According to r2SCAN, Sc₆GaBi₂ [P6̄2m] has an average Bader volume of Sc of 15.1 Å³, an average Bader volume of Ga of 37.0 Å³ and an average Bader volume of Bi of 43.2 Å³.

According to r2SCAN, HfTi₂Rh₅ [Pbam] has an average Bader volume of Hf of 11.9 Å³, an average Bader volume of Ti of 9.4 Å³ and an average Bader volume of Rh of 17.9 Å³.

According to r2SCAN+rVV10, Cs3TlCe2S6 [C2/m] has an average Bader volume of Cs of 37.2 Å³, an average Bader volume of Tl of 30.8 Å³, an average Bader volume of Ce of 19.1 Å³ and an average Bader volume of S of 32.5 Å³.

At the r2SCAN level, Sc4FeRh5 [P4/mmm] shows an average Bader volume of Sc of 9.9 Å³, an average Bader volume of Fe of 11.4 Å³ and an average Bader volume of Rh of 21.6 Å³.

According to r2SCAN, Sr₂MgAu₃Ge₄ [P4̄m2] has an average Bader volume of Sr of 19.0 Å³, an average Bader volume of Mg of 6.7 Å³, an average Bader volume of Au of 27.0 Å³ and an average Bader volume of Ge of 22.9 Å³.

At the r2SCAN+rVV10 level, KYBeTe₃ [Cmcm] shows an average Bader volume of K of 22.3 Å³, an average Bader volume of Y of 15.9 Å³, an average Bader volume of Be of 3.5 Å³ and an average Bader volume of Te of 49.0 Å³.

According to r2SCAN, Sr₂AgN [Cmcm] has an average Bader volume of Sr of 20.3 Å³, an average Bader volume of Ag of 34.6 Å³ and an average Bader volume of N of 21.6 Å³.

At the r2SCAN level, VFeB₃ [Cmcm] shows an average Bader volume of V of 7.8 Å³, an average Bader volume of Fe of 9.0 Å³ and an average Bader volume of B of 7.5 Å³.

According to r2SCAN, Ca₄Ag₂Au [R3̄m] has an average Bader volume of Ca of 16.7 Å³, an average Bader volume of Ag of 45.4 Å³ and an average Bader volume of Au of 36.7 Å³.

At the r2SCAN level, CaTiIr₂Ga [I4̄m2] shows an average Bader volume of Ca of 13.2 Å³, an average Bader volume of Ti of 10.6 Å³, an average Bader volume of Ir of 27.2 Å³ and an average Bader volume of Ga of 14.7 Å³.

At the r2SCAN+rVV10 level, SrCI [C2/m] shows an average Bader volume of Sr of 19.6 Å³, an average Bader volume of C of 19.8 Å³ and an average Bader volume of I of 54.6 Å³.

According to r2SCAN, AcCrO₄Cl [C2/m] has an average Bader volume of Cr of 7.2 Å³, an average Bader volume of Ac of 22.1 Å³, an average Bader volume of Cl of 33.3 Å³ and an average Bader volume of O of 17.3 Å³.

At the r2SCAN level, Y4Pd3 [R-3m] shows an average Bader volume of Y of 17.7 Å³ and an average Bader volume of Pd of 32.4 Å³.

At the r2SCAN level, Y₃MgIr₈ [R3m] shows an average Bader volume of Y of 13.9 Å³, an average Bader volume of Mg of 6.0 Å³ and an average Bader volume of Ir of 20.3 Å³.

At the r2SCAN+rVV10 level, CrPSeS3 [C2/m] shows an average Bader volume of Cr of 10.1 Å³, an average Bader volume of P of 11.2 Å³, an average Bader volume of Se of 27.6 Å³ and an average Bader volume of S of 26.3 Å³.

At the r2SCAN+rVV10 level, NaBr·H₂O [Pmma] shows an average Bader volume of Na of 9.1 Å³, an average Bader volume of O of 20.4 Å³, an average Bader volume of H of 2.5 Å³ and an average Bader volume of Br of 42.7 Å³.

According to r2SCAN+rVV10, LiTlCd₂Br₆ [C2/c] has an average Bader volume of Li of 4.0 Å³, an average Bader volume of Tl of 31.1 Å³, an average Bader volume of Cd of 21.2 Å³ and an average Bader volume of Br of 40.7 Å³.

According to r2SCAN, Sc₃NiRh₂Sn₃ [P6̄2m] has an average Bader volume of Sc of 11.0 Å³, an average Bader volume of Ni of 15.6 Å³, an average Bader volume of Rh of 23.7 Å³ and an average Bader volume of Sn of 22.4 Å³.

According to r2SCAN+U, MgV₃O₈ [C2/c] has an average Bader volume of Mg of 4.8 Å³, an average Bader volume of V of 7.4 Å³ and an average Bader volume of O of 15.2 Å³.

At the r2SCAN level, Y₃Si₆N₁₁ [P4bm] shows an average Bader volume of Y of 13.6 Å³, an average Bader volume of Si of 3.1 Å³ and an average Bader volume of N of 16.2 Å³.

At the r2SCAN level, Pd₈SbTe₂ [C2/m] shows an average Bader volume of Pd of 16.8 Å³, an average Bader volume of Sb of 17.4 Å³ and an average Bader volume of Te of 19.5 Å³.

According to r2SCAN, ScPt₅Al₂ [I4/mmm] has an average Bader volume of Sc of 9.5 Å³, an average Bader volume of Pt of 20.4 Å³ and an average Bader volume of Al of 4.4 Å³.

According to r2SCAN+rVV10, Na₂PbCdTe₄ [I4̄] has an average Bader volume of Na of 11.7 Å³, an average Bader volume of Cd of 24.5 Å³, an average Bader volume of Pb of 29.9 Å³ and an average Bader volume of Te of 56.3 Å³.

According to r2SCAN+rVV10, Rb₃Ca₂MgCl₉ [P3̄m1] has an average Bader volume of Rb of 29.9 Å³, an average Bader volume of Ca of 12.4 Å³, an average Bader volume of Mg of 5.4 Å³ and an average Bader volume of Cl of 33.6 Å³.

At the r2SCAN+rVV10 level, CsSnI₄ [Cmcm] shows an average Bader volume of Cs of 42.9 Å³, an average Bader volume of Sn of 20.9 Å³ and an average Bader volume of I of 51.3 Å³.

At the r2SCAN level, BaCuP [P6̄m2] shows an average Bader volume of Ba of 26.0 Å³, an average Bader volume of Cu of 17.2 Å³ and an average Bader volume of P of 26.5 Å³.

At the r2SCAN level, Ca2CuAu3Ga4 [P-4m2] shows an average Bader volume of Ca of 14.3 Å³, an average Bader volume of Cu of 17.1 Å³, an average Bader volume of Au of 27.4 Å³ and an average Bader volume of Ga of 17.0 Å³.

According to r2SCAN+U, LiMnF₅ [Pmmn] has an average Bader volume of Li of 3.2 Å³, an average Bader volume of Mn of 6.2 Å³ and an average Bader volume of F of 15.2 Å³.

At the r2SCAN level, V₂FeRuAs₂ [Pm] shows an average Bader volume of V of 10.5 Å³, an average Bader volume of Fe of 12.6 Å³, an average Bader volume of Ru of 17.6 Å³ and an average Bader volume of As of 18.6 Å³.

At the r2SCAN level, Ta₃Mo₂Cr [Cmmm] shows an average Bader volume of Ta of 15.9 Å³, an average Bader volume of Mo of 17.8 Å³ and an average Bader volume of Cr of 13.8 Å³.

At the r2SCAN+rVV10 level, C₁₄H₁₄N₄ [P1̄] shows an average Bader volume of C of 9.6 Å³, an average Bader volume of H of 6.5 Å³ and an average Bader volume of N of 15.8 Å³.

According to r2SCAN, pekovite (SrSi₂B₂O₈) has an average Bader volume of Sr of 17.2 Å³, an average Bader volume of Si of 2.7 Å³, an average Bader volume of B of 1.1 Å³ and an average Bader volume of O of 14.9 Å³.